Calculated properties

[DFT-HSE06] theta-aluminum(III) oxide, Si–Hf complex (Si_Al–Hf_Al), charge -1, spin 1/2, on the Al site with 4 O at a mean 1.77 Å and the Al site with 6 O at a mean 1.93 Å, about Cs symmetry, nucleus: Al with 6 O at 1.78 to 1.98 Å, 3.08 Å from the atom with the most spin, mean of 2 alike: aluminum-27 nuclear quadrupole coupling eQV_zz/h = -5.78 MHz, asymmetry of the EFG tensor = 0.20, integrated spin magnetization in the atom's Voronoi volume = 0.008 electrons, site-projected net spin of s character (PAW sphere) = 0.005 electrons, p-projected spin magnetization within the atom's PAW sphere = 0.003 electrons, N_d↑ − N_d↓ in the atom's PAW sphere = 0.001 electrons
[DD-PBE0 on HSE06 geometries] w-aluminium nitride, vacancy–Ga complex (v_N–Ga_Al), charge +2, spin 1/2, about Cs symmetry, nucleus: Al with 4 N at 1.87 to 1.91 Å, 3.02 Å from the atom with the most spin, mean of 2 alike (remark: the sign means little, as η is near 1): aluminum-27 nuclear quadrupole coupling eQV_zz/h = 2.66 MHz